DFT results

Task: estimate the r2SCAN meta-GGA result for a neutral Ga self-interstitial (Ga<sub>i</sub>) in Al<sub>3</sub>Ga<sub>2</sub>InP<sub>6</sub> [P-4m2] (24-atom supercell).
Answer: maximum change in position of a host atom 1.527 angstrom

Q: What does r2SCAN meta-GGA give for a neutral N interstitial in Mg3Y3PdCuGa [P3] (27-atom cell)?
A: The maximum change in position of a host atom is 0.283 angstrom.

Task: estimate the r2SCAN meta-GGA result for a neutral interstitial Li atom (Li<sub>i</sub>) in O<sub>8</sub>Ti<sub>3</sub>Zn<sub>2</sub> [C2/m] (26-atom supercell).
Answer: maximum change in position of a host atom 0.286 angstrom

Q: What does r2SCAN+D3(BJ) give for a neutral interstitial H atom (H<sub>i</sub>) in Se<sub>10</sub>Sn<sub>3</sub>Zr<sub>2</sub> [C2/m] (30-atom supercell)?
A: The maximum change in position of a host atom is 0.335 angstrom.

Q: What does r2SCAN meta-GGA give for a neutral Y self-interstitial (Y<sub>i</sub>) in O<sub>12</sub>W<sub>4</sub>Y [I4/mmm] (34-atom supercell)?
A: The maximum change in position of a host atom is 0.156 angstrom.

Q: What does r2SCAN meta-GGA give for a neutral missing C atom (v<sub>C</sub>) (site 3 of 3) in C<sub>3</sub>Si<sub>4</sub>Sn<sub>3</sub> [P1] (30-atom supercell)?
A: The maximum change in position of a host atom is 1.311 angstrom.

Q: What does r2SCAN+D3(BJ) give for a neutral interstitial F atom (F<sub>i</sub>) in ordered Zr<sub>0.75</sub>Ti<sub>0.25</sub>Te<sub>2</sub> [C2/m] (24-atom supercell)?
A: The maximum change in position of a host atom is 0.407 angstrom.

Task: estimate the r2SCAN meta-GGA result for a neutral S self-interstitial (S<sub>i</sub>) in Cd<sub>8</sub>S<sub>4</sub>SeTe<sub>3</sub> [P1] (32-atom supercell).
Answer: maximum change in position of a host atom 1.187 angstrom

Q: What does r2SCAN meta-GGA give for a neutral missing O atom (v<sub>O</sub>) (3-fold site) in CdO<sub>6</sub>Sr<sub>2</sub>Te [C2/m] (30-atom supercell)?
A: The maximum change in position of a host atom is 0.244 angstrom.

Task: estimate the r2SCAN meta-GGA result for a neutral interstitial H atom (H<sub>i</sub>) in As<sub>4</sub>AuLa<sub>2</sub>Ni<sub>3</sub> [P-4m2] (30-atom supercell).
Answer: maximum change in position of a host atom 0.463 angstrom

Q: What does r2SCAN meta-GGA give for a neutral As interstitial in FeZrAs2 [P4/nmm] (32-atom cell)?
A: The maximum change in position of a host atom is 1.131 angstrom.

Q: What does r2SCAN meta-GGA give for a neutral Sr self-interstitial (Sr<sub>i</sub>) in OSb<sub>2</sub>Sr<sub>2</sub>Zn<sub>2</sub> [P6<sub>3</sub>/mmc] (42-atom supercell)?
A: The maximum change in position of a host atom is 0.510 angstrom.